Simulation summary

Task: estimate the r2SCAN result for La6Pt3Te (#11).
Answer: closest La–Pt contact distance 2.87 Å and closest La–Te contact distance 3.37 Å

Q: What does r2SCAN give for Hf6Zn23Si (Fm-3m)?
A: The elastic constant C11 is 184 GPa, the elastic constant C12 is 84.9 GPa and the elastic constant C44 is 79.2 GPa.

Task: estimate the r2SCAN result for MgPd6Au2 (#136).
Answer: reflectivity (450 nm) 55 %, reflectivity (550 nm) 62 %, reflectivity (633 nm) 64 % and reflectivity (650 nm) 65 %

Task: estimate the r2SCAN result for Sc2MgPt2 (#127).
Answer: lightness in the CIE L*a*b* color space 77, CIELAB a* 5, yellowness (b*) 5 and colour coordinate C* (CIELAB) 7

Q: What does r2SCAN give for ScPd2Ga2 (Pmmn)?
A: The closest Pd–Ga contact distance is 2.48 Å and the closest Sc–Pd contact distance is 2.99 Å.

Q: What does r2SCAN give for Fr3RbHg2F9 (P-3m1)?
A: The Fermi-level DOS including spin-orbit effects is 0.21 per eV per atom.

Task: estimate the r²SCAN+U result for FeGeF6 (P-1).
Answer: mean atoms-in-molecules (AIM) charge on Fe 1.66 e, mean atoms-in-molecules (AIM) charge on Ge 2.82 e and mean atoms-in-molecules (AIM) charge on F -0.75 e

Q: What does r2SCAN give for KBi3O4Cl2 (#63)?
A: The mean atoms-in-molecules (AIM) charge on K is 0.84 e, the mean atoms-in-molecules (AIM) charge on Bi is 1.89 e, the mean atoms-in-molecules (AIM) charge on O is -1.23 e and the mean atoms-in-molecules (AIM) charge on Cl is -0.80 e.

Task: estimate the r²SCAN+SOC result for Y3MnAu5 (#148).
Answer: Mn orbital magnetic moment (spin quantization axis along c) -0.010 Bohr magnetons and orbital moment μL of Mn for spins parallel to the a axis -0.015 Bohr magnetons

Q: What does r2SCAN give for CeAgAl3 (I4mm)?
A: The electron occupation of the 5d subshell per cerium atom is 2.3, the EF-referenced center of mass of the occupied Ce 5d partial DOS is -2.09 eV, the electron occupation of the 4f subshell per cerium atom is 1.1, the EF-referenced center of mass of the occupied Ce 4f partial DOS is -0.39 eV, the electron occupation of the 4d subshell per silver atom is 9.7 and the EF-referenced center of mass of the occupied Ag 4d partial DOS is -5.91 eV.

Task: estimate the r2SCAN result for TiNiSi-type ScRuSi.
Answer: Ru quadrupolar coupling magnitude 45.0 MHz, highest pure quadrupole resonance frequency of ruthenium 13.2 MHz, Vzz at the Si nucleus 2.48 ×10²¹ V/m² and η of the EFG at Si 0.04

Task: estimate the r²SCAN+U+rVV10 result for Na2LiVBr6 (#146).
Answer: formation enthalpy -1.4 eV per atom

Task: estimate the r2SCAN result for SrInF5 (#15).
Answer: elastic constant C11 150 GPa, elastic constant C12 19.8 GPa, elastic constant C13 51.4 GPa, elastic constant C22 115 GPa, elastic constant C23 48.9 GPa and elastic constant C33 96.3 GPa

Q: What does r²SCAN+U give for Tl2ZnNiF6 (#123)?
A: The closest Ni–F contact distance is 2.04 Å, the closest Zn–F contact distance is 2.05 Å and the closest Tl–F contact distance is 2.90 Å.

Task: estimate the r2SCAN result for In6Ga2Sn (#12) (remark: elastically unstable).
Answer: elastic constant C11 43.4 GPa, elastic constant C12 33.3 GPa, elastic constant C13 41.4 GPa, elastic constant C22 45.1 GPa, elastic constant C23 41.9 GPa and elastic constant C33 58.5 GPa

Task: estimate the r2SCAN result for CaMg3In9 (#12).
Answer: product of resistivity and electron mean free path along the least favourable axis 14.9 ×10⁻¹⁶ Ω m²